a-InGaZnO4 obtained at a quenching rate of 3 K ps⁻¹, In atom (neighbours O at 2.08, 2.14, 2.21 and 2.29 Å; nearest metal Zn at 2.81 Å; 1.78 Å from the defect) with the most spin in its sphere at an O vacancy (charge +1; the missing O was bonded to 1 In, 1 Ga and 1 Zn; nearest metals In at 1.8 Å, Ga at 2.2 Å, Zn at 2.2 Å, Zn at 2.8 Å and Ga at 3.0 Å) by HSE06 on r²SCAN geometries (remark: a learned potential made the glass; it may ionize in a larger cell; this form is never the stable one in HSE06) => net s spin on the atom (in its PAW sphere) 0.120 electrons, net p spin on the atom (in its PAW sphere) 0.044 electrons, net d spin on the atom (in its PAW sphere) 0.009 electrons